Simulation summary

RPBE ΔSCF on r²SCAN+rVV10 geometries gives a surface Cu atom (bonded to 9 Cu, and to Al of the adsorbate; 0.1 Å below the adsorbate-free surface's top heavy atom) beside intact adsorbed Al(OMe)3 on bare Cu(111) (coverage 1.14 per nm²) (remark: its lab check passed, but had no case like this) a core-level Cu 2p3/2 binding energy (from the Fermi level, calibrated to one measured line) of 932.98 eV and a core-level Cu 2p3/2 binding-energy shift (relative to the substrate's own line) of 0.17 eV.